Computed values

When cubic ordered PbBr0.5Cl1.5 in Pn-3m is calculated with DD-r²SCANH with spin-orbit coupling, the excess of the least direct gap over the band gap by DD-r2SCANH is 0.38 eV.

When Y2Pd3Ge4 in Cmcm (no spin) is calculated with r2SCAN meta-GGA, the formation energy is -0.8 eV/atom.